[r²SCAN+rVV10] fluorinated monoclinic ZrO2(001), with 7.5 bridging F per nm², after adsorbing 1.9 HF per nm², 1.07 nm² cell (remark: from a provisional projection): mean ICOHP per F-Zr bond, added F with 1 Zr neighbors = -6.04 eV, mean ICOBI per F–Zr bond, added F with 1 Zr neighbors = 0.75